Calculated properties

The 119Sn Mössbauer spectrum of Pb3SnTe4 (space group Pmn21) was studied in r²SCAN+rVV10, where its Sn Mössbauer isomer shift with respect to CaSnO₃ or SnO₂ equals 3.39 mm/s, its Sn Mössbauer ΔEQ equals 0.35 mm/s, its principal EFG component Vzz at the Sn site equals -4.18 ×10²¹ V/m² and its asymmetry parameter η of the Sn EFG tensor equals 0.24. Within DFT-r2SCAN, the 119Sn Mössbauer spectrum of Ag8Zn2Sn (space group P2/m) is found to have a Sn Mössbauer isomer shift with respect to CaSnO₃ or SnO₂ of 2.08 mm/s, a Sn Mössbauer ΔEQ of -0.82 mm/s, a principal EFG component Vzz at the Sn site of 9.58 ×10²¹ V/m² and an asymmetry parameter η of the Sn EFG tensor of 0.44. Within r²SCAN+rVV10, the 119Sn Mössbauer resonance in LiInSnCl₆ (space group P3̄1c, #163) is found to have a Sn Mössbauer isomer shift with respect to CaSnO₃ or SnO₂ of 4.38 mm/s, a Sn Mössbauer ΔEQ of 0.05 mm/s, a principal EFG component Vzz at the Sn site of -0.55 ×10²¹ V/m² and an asymmetry parameter η of the Sn EFG tensor of 0.00. The 119Sn Mössbauer resonance in Ag₂MnSnS₄ (space group I4̄2m, #121) was studied in DFT-r2SCAN, where its Sn Mössbauer isomer shift with respect to CaSnO₃ or SnO₂ equals 1.44 mm/s, its Sn Mössbauer ΔEQ equals -0.15 mm/s, its principal EFG component Vzz at the Sn site equals 1.78 ×10²¹ V/m² and its asymmetry parameter η of the Sn EFG tensor equals 0.05.